compound & system & theory & remark & bulk-referenced ionization potential (average of the two surfaces) [eV] \\
\hline
isolated slab with 3 metal-atom layers built from bulk antipolar Pbca Hf0.5Zr0.5O2 in the (211) orientation & indexed on a 10.0 × 5.2 × 5.1 Å cell, Hf and Zr in alternate planes, bare & one-shot HSE06 on r²SCAN+rVV10 orbitals and geometries & this method missed its lab check; the k-mesh can miss a band edge & 8.24 \\